Calculated properties

Compound & Space group & System & Functional & γ_surf [J/m²] \\
\hline
W4MoO12(301) surface & I4/mmm, no. 139 & - & r²SCAN & 0.74 \\
L12 Ni3Pt & Pm-3m & (221) surface & r²SCAN & 2.11 \\
Y2IrO6(11-3) surface & P21/c, no. 14 & - & r²SCAN & 1.01 \\
V8MoTc2(100) surface & C2/m, no. 12 & - & r²SCAN & 3.22 \\